First-principles data

[r2SCAN on r2SCAN+rVV10 geometries] adsorbate-free Ru(0001), surface Ru atom (bonded to 9 Ru, and to Si of the adsorbate; level with the adsorbate-free surface's top heavy atom) beside reacted SiMeCl3 (split into CH3Cl2Si (on Ru) and Cl (on Ru)), coverage = 0.99/nm2 (remark: other products may be lower): ground-state q_Bader(Ru) = -0.34 e, net Bader charge of the core-ionized ruthenium atom, core-hole charge included = -0.62 e